Calculated properties

When V_Si on the Ir/Si-terminated (010) surface of MnP-type IrSi (unreconstructed surface) is calculated with RPBE + transition-state theory with r2SCAN vibrations (remark: the same calculation in r2SCAN missed its lab check on pure metals' adatoms; the perfect crystal would probably distort at 0 K; a lower path may exist; this ideal face wouldn't be stable in equilibrium; the crystal distorts easily, so it may depend on the cell; may not be converged with the cell's size), the log10 of the surface-layer thickness–diffusivity product for mass transport (δD, cm^3 s^-1), 100 °C, along [100], at exact stoichiometry is -30.8, the log10 of the surface-layer thickness–diffusivity product for mass transport (δD, cm^3 s^-1), 300 °C, along [100], at exact stoichiometry is -23.2 and the log10 of the surface-layer thickness–diffusivity product for mass transport (δD, cm^3 s^-1), 400 °C, along [100], at exact stoichiometry is -21.1.